DFT results

According to ωB97M-V//r2SCAN+rVV10, the reaction Ru(chd)(CO)3 → Ru(chd)(CO)2* + CO (neutral ligand's displacement; chd = 1,3-cyclohexadiene) on SiO2(101) surface (α-cristobalite) bearing 4.9 OH/nm² as single silanols (1.63 nm² cell) (remark: not checked against measurements) has an adsorption energy of the reactant before it reacts (negative values mean binding) of -0.66 eV, a reaction energy after desorption of the gaseous product, relative to the separated reactants of 0.64 eV, an energy change from the separated reactants to the separated products, at the energetically preferred site found of 0.50 eV, a reaction energy to the adsorbed product state, referenced to the separated reactants, before desorption of 0.44 eV and a ΔE_des of the gaseous product of 0.20 eV.
According to RPBE//r2SCAN+rVV10, the reaction BH3(g) → BH2* + H* (dissociative adsorption) at the two atoms of one dimer (bare Si and bare Si) on clean Si(001) 2×1 (2.36 nm² cell) (remark: not checked against measurements) has an adsorption energy of the reactant before it reacts (negative values mean binding) of -1.64 eV and an energy of the product relative to the separated reactants of -1.61 eV.
At the HSE06-D3(BJ)//r2SCAN+rVV10 with a CCSD(T) cluster correction level, the etch step (*Ge)(*Si)SiCl2 + Cl(g) → (*Si)SiCl3 + *Ge• (Cl• breaking the Si-Ge back bond, from the Si side; once the site has reacted with 1 Cl2) on Si0.5Ge0.5(100) (2×1) reconstruction with one Cl on each atom of the dimers (1.22 nm² cell) (remark: not checked against measurements; includes the strain of a crowded layer; one random arrangement of the alloy; without the halogen atom's spin-orbit coupling) shows a ΔE_ads before reaction (negative if bound) of -0.20 eV.
At the r2SCAN+rVV10 level, the reaction MoCl5 → MoCl4* + Cl* (dissociative adsorption) on clean ruthenium (0001) surface (1.01 nm² cell) (remark: not checked against measurements) shows an adsorption energy of the reactant before it reacts (negative values mean binding) of -5.96 eV and an energy of the product at the best site found, relative to the separated reactants of -6.79 eV.
According to ωB97M-V//r2SCAN+rVV10, the reaction O-H* + SiH2Cl2 → O-SiH2Cl* + HCl (first ligand exchange) on hydroxylated α-Al2O3(0001) with 15.3 bridging OH/nm² (1.37 nm² cell) (remark: not checked against measurements) has an adsorption energy of the reactant before it reacts (negative values mean binding) of -0.55 eV, a reaction energy after desorption of the gaseous product, relative to the separated reactants of 0.06 eV, an energy change from the separated reactants to the separated products, at the energetically preferred site found of -0.48 eV, a reaction energy to the adsorbed product state, referenced to the separated reactants, before desorption of -0.26 eV and a ΔE_des of the gaseous product of 0.32 eV.
According to rev-vdW-DF2//r2SCAN+rVV10, the etch step (*Ge)GeCl3 + Cl(g) → *Ge• + GeCl4(g) (Cl• breaking the last Ge-Ge back bond; once the site has reacted with 2 Cl2) on Ge(100)-(2×1), with one Cl on each dimer atom (1.28 nm² cell) (remark: not checked against measurements; includes the strain of a crowded layer; without the halogen atom's spin-orbit coupling) has a ΔE_ads before reaction (negative if bound) of -0.44 eV, a ΔEr from isolated reactants to desorbed products of -3.14 eV and a reaction energy to the adsorbed products, referenced to the separated reactants, excluding desorption of -3.45 eV.
According to ωB97M-V//r2SCAN+rVV10, the reaction N-H* + Si2Cl6 → N-Si(SiCl3)Cl2* + HCl (first ligand exchange; SiCl3 = trichlorosilyl) on NH2/NH-terminated β-Si3N4(0001) (6.0 NH2 nm⁻², 6.0 NH nm⁻²) (1.50 nm² cell) (remark: not checked against measurements) has an adsorption energy of the reactant before it reacts (negative values mean binding) of -0.82 eV.
According to ωB97M-V//r2SCAN+rVV10, the reaction H(g) + F* → HF(g) (abstraction by a radical) at a surface C atom at a step's edge on otherwise H-covered 4H-SiC(0001) with bilayer steps (a neighbouring C bears H, 2.62 nm² cell) (remark: not checked against measurements) has an adsorption energy of the reactant before it reacts (negative values mean binding) of 0.04 eV, a reaction energy after desorption of the gaseous product, relative to the separated reactants of -1.71 eV, a reaction energy to the adsorbed product state, referenced to the separated reactants, before desorption of -1.89 eV and a ΔE_des of the gaseous product of 0.18 eV.